Formula  Space group  Theory  Shear modulus [GPa]  Young's modulus [GPa]  observed
CeThCN  R3m  r²SCAN  76  190  -
strontium pyrotantalate  Cmc2$_1$, orthorhombic  r²SCAN+rVV10  74  184  -
Er$_4$OsBr$_4$  C2/c, monoclinic  r²SCAN  21  54  -
RbNa3Tl  Cmmm  r²SCAN+rVV10  3  9  -
Ta$_4$GeB  P4/mcc, tetragonal  r²SCAN+rVV10  151  374  -
Cd5TeS4  I-4m2  r²SCAN+rVV10  15  41  -
Y$_6$PdTe$_2$  Pnma, orthorhombic  r²SCAN+rVV10  32  82  -
magnesium boronitride  P6$_3$/mmc, hexagonal  r²SCAN+rVV10  40  108  -
Y$_3$Ag$_4$Al$_4$  Immm, orthorhombic  r²SCAN  45  115  -
CsCrF$_4$  P$\bar{6}$2m, hexagonal  r²SCAN+U  22  54  -
Sc$_3$InO$_6$  R3, rhombohedral  r²SCAN  82  214  -
β1-trinickel silicide  -  r²SCAN  117  303  Young's modulus = 139.3 GPa
Ti$_5$Mn$_7$  P$\bar{3}$m1, trigonal  r²SCAN  69  151  -
Hg$_3$Te$_2$Se  Cc, monoclinic  r²SCAN+rVV10  13  35  -
monoclinic iron(III) arsenate  -  r²SCAN+U  41  105  -
MgHg2Te2S  Cmc21  r²SCAN+rVV10  14  38  -
Y2NiInGe5  Amm2  r²SCAN  48  121  -
BaAuGa  P6$_3$/mmc, hexagonal  r²SCAN  15  40  -
KAg$_7$(P$_2$O$_7$)$_4$  C2, monoclinic  r²SCAN  27  71  -
ScZr$_3$O  Pm$\bar{3}$m, cubic  r²SCAN  61  158  -
Pd$_4$Cu$_5$Al  P$\bar{1}$, triclinic  r²SCAN+rVV10  57  155  -
Ag32Sn7OsSe32  Cm  r²SCAN+rVV10  10  28  -
Sc$_5$SiTe$_5$  C2/m, monoclinic  PBEsol  38  95  -
Hf$_5$TiN$_6$  C2/m, monoclinic  r²SCAN  169  421  -